Calculated properties

| Compound | Method | Remark | Segregation energy, E_seg, with respect to the most stable bulk site in Rh (negative for attraction) [eV] |
|---|---|---|---|
| Ga diffusion along the Σ11 (113)[1-10] symmetric tilt grain boundary in fcc Rh | GGA-PBEsol | the same calculation in r2SCAN missed its lab check | -0.20 |